r²SCAN+U gives ZnMnO2 (space group I-42d) a formation energy of -1.83 eV/atom. r²SCAN+U gives Co2O(PO4) (space group P-1) a formation energy of -1.81 eV/atom. r²SCAN+U gives monoclinic LiNi₄O₅ (space group C2/m, no. 12) a formation energy of -1.33 eV/atom. r²SCAN+rVV10 predicts that cubic rubidium hexachlorostannate(IV) (space group Fm3̄m, no. 225) has a formation energy of -1.83 eV/atom. When it is measured, the formation enthalpy is -1529 kJ/mol (single crystal, 298 K). r²SCAN+rVV10 gives Ca2Mn2SnGe (space group P4mm) a formation energy of -0.57 eV/atom. HSE06 predicts that LaZn3N3 (space group P63/mmc) has a formation energy of -0.37 eV/atom. r²SCAN+rVV10 predicts that monoclinic MoOCl (space group P2₁/m, no. 11) has a formation energy of -1.47 eV/atom. r²SCAN+rVV10 predicts that tetragonal ZrMnSbN (space group P4/nmm, no. 129) has a formation energy of -0.90 eV/atom. r²SCAN+rVV10 predicts that cubic thallium magnesium trichloride (space group Pm3̄m, no. 221) has a formation energy of -1.84 eV/atom. r2SCAN gives hexagonal Cr₂BeB₆ (space group P6/mmm, no. 191) a formation energy of -0.19 eV/atom. PBE predicts that hexagonal Pt₂In (space group P6₃/mmc, no. 194) has a formation energy of -0.33 eV/atom. PBE gives cubic dipotassium hexafluoromanganate a formation energy of -2.71 eV/atom. r²SCAN+rVV10 gives orthorhombic BaInAlSe₄ (space group Ama2, no. 40) a formation energy of -1.37 eV/atom. r2SCAN gives orthorhombic Na₃Fe₂CuAs₃ (space group Cmme, no. 67) a formation energy of -0.42 eV/atom. r²SCAN+rVV10 predicts that monoclinic Cs₂LaLuO₄ (space group C2/m, no. 12) has a formation energy of -2.89 eV/atom. r²SCAN+rVV10 gives tetragonal ordered AgI₀.₇₅Br₀.₂₅ (space group I4/mmm, no. 139) a formation energy of -0.30 eV/atom. PBE predicts that triclinic Ca₂Hf₅O₁₂ (space group P1, no. 1) (without spin polarization) has a formation energy of -3.38 eV/atom. r²SCAN+rVV10 gives rhombohedral K₄BaU₃O₁₂ (space group R3̄, no. 148) a formation energy of -3.02 eV/atom. r²SCAN+rVV10 gives Hf2CO2 (space group P-3m1) a formation energy of -2.61 eV/atom. r2SCAN predicts that orthorhombic CuGe₄P₃ (space group Amm2, no. 38) has a formation energy of -0.10 eV/atom. r²SCAN0 predicts that CsKZrF6 (space group F-43m) has a formation energy of -3.75 eV/atom. PBE predicts that monoclinic Cs₃LaF₆ (space group P2₁/c, no. 14) has a formation energy of -3.29 eV/atom. r2SCAN gives hexagonal trilithium bismuthide (space group P6/mmm, no. 191) a formation energy of -0.50 eV/atom. Experiment gives Li3Bi (Fm-3m) a formation enthalpy of -0.607 eV/atom. r2SCAN predicts that CrTe2 (space group Pnnm) has a formation energy of -0.35 eV/atom.